Task: estimate the DFT (PBEsol) result for SnCu2Ca (No. 166).
Answer: in-plane ρ0 × λ (⊥ c) 14.96 10⁻¹⁶ Ω m², ρ0 × λ (∥ c) 33.03 10⁻¹⁶ Ω m², Poisson's ratio νH in the Hill approximation 0.275, longitudinal sound speed in the polycrystalline material 3.980 km/s, polycrystalline transverse sound velocity 2.216 km/s and θD from the mean sound velocity 270.3 K

Task: estimate the PET-OMAD-S (machine-learned potential) result for NbW4C5 (No. 38).
Answer: Voigt–Reuss–Hill shear modulus 224.8 GPa, Hill-averaged Young's modulus 553.2 GPa, Poisson's ratio νH in the Hill approximation 0.230, longitudinal sound speed in the polycrystalline material 6.756 km/s, polycrystalline transverse sound velocity 3.998 km/s and θD from the mean sound velocity 602.3 K

Task: estimate the DFT-LDA result for InAlTe3 (P21/m) (+3.6% shear strain between [010] and [001]).
Answer: theoretical bandgap 0.4 eV

Task: estimate the PET-OMAD-S (machine-learned potential) result for ordered Mg0.2Zn0.8O (No. 139) (+0.75% biaxial strain in the (100) plane).
Answer: energy relative to the unstrained structure 1.075 meV atom⁻¹ and mean in-plane stress σ∥ (positive = tensile) 2.338 GPa

Q: What does MACE-MPA-0 (machine-learned potential) give for In4TaHf (No. 123) (remark: without LO-TO splitting)?
A: The highest Γ-point phonon frequency is 170 cm-1.

Q: What does MGGAC give for Ce2N2S (No. 164) (remark: doubtful)?
A: The mh* (harmonic average over directions) is 1.211 m_e.

Task: estimate the PET-OMat-S+D3(BJ) (machine-learned potential) result for Bi3SbS3Te3 (No. 6).
Answer: cell volume per atom 29 A^3/atom

Task: estimate the r2SCAN+D3(BJ)-ATM+SOC result for InB3P2As2 (No. 156).
Answer: E_f -0.2 eV/atom

Q: What does DFT (PBEsol) give for ordered BeMgSe0.5Te1.5 (No. 160)?
A: The mh* (harmonic average over directions) is 0.430 m_e, the Voigt–Reuss–Hill shear modulus is 18.66 GPa, the Hill-averaged Young's modulus is 49.61 GPa, the C11 is 79.33 GPa and the C12 is 30.67 GPa.

Task: estimate the r2SCAN meta-GGA result for TiYC (No. 129).
Answer: cell volume per atom 18 A^3/atom

Task: estimate the PET-MAD-S 1.6+D3(BJ) (machine-learned potential) result for RbClF2 (No. 12).
Answer: bulk modulus B0 17 GPa

Q: What does rev-vdW-DF2 give for InCl (No. 63) (remark: without LO-TO splitting)?
A: The highest Γ-point phonon frequency is 124 cm-1.

Q: What does DFT (PBEsol) give for Ba4AsTe2I (No. 139) (on the lattice of Ba4SbTe2I) (remark: doubtful)?
A: The static dielectric constant κ is 20.

Q: What does r2SCAN meta-GGA give for Hf3MoIr2 (Cmmm)?
A: The N(E) within ~0.2 eV of EF is 0.391 states/eV per atom.

Task: estimate the DFT (PBEsol) result for LaPtGe2Al (No. 107) (on the lattice of LaPtGe2Si).
Answer: N(E) within ~0.2 eV of EF 0.383 states/eV per atom

Q: What does r2SCAN+rVV10 give for Nb3Li2NaO6 (No. 8)?
A: The cell volume per atom is 10 A^3/atom.

Q: What does PET-OMat-S (machine-learned potential) give for Sc4AsP2Te (No. 65)?
A: The lowest ω_opt(Γ) (< 0 if imaginary) is 101.6 cm-1.

Q: What does r2SCAN meta-GGA give for In4Al2PSb5 (P3m1) (remark: without LO-TO splitting)?
A: The highest Γ-point phonon frequency is 335 cm-1.

Q: What does r2SCANh give for Ag3TaSe2Te2 (Cmm2)?
A: The theoretical bandgap is 2.0 eV.

Task: estimate the mBJ result for AgCaSeCl (No. 166).
Answer: theoretical minimum direct band gap 2.811 eV

Task: estimate the HSE06 hybrid DFT result for PtCoRuW (No. 47).
Answer: N(E) within ~0.2 eV of EF 0.451 states/eV per atom, spin polarization P close to the Fermi level 30.18 % and highest spin magnetic moment among all atomic sites 2.021 μ_B

Q: What does DFT (PBEsol) give for ordered InGa0.5Al0.5O3 (No. 187)?
A: The isotropically averaged refractive index n(λ → ∞) is 2.057 and the optical anisotropy Δn (ne − no) is -0.022.

Task: estimate the TASK result for MoP2 (No. 12) (+1.5% biaxial strain in the (001) plane).
Answer: N(E) within ~0.2 eV of EF 0.242 states/eV per atom

Task: estimate the MACE-MPA-0 (machine-learned potential) result for GaBAs2 (R3m) (at 7.5 GPa) (remark: without LO-TO splitting).
Answer: highest Γ-point phonon frequency 431 cm-1